First-principles data

Crystal & Symmetry & System & Theory & Remark & Substitution energy [eV] \\
\hline
cubic HfPtNi4 & #216 & copper on the platinum site (Cu_Pt), 1 out of 4 & AM05 & doubtful: it includes the strain energy of another functional's geometry & 0.9 \\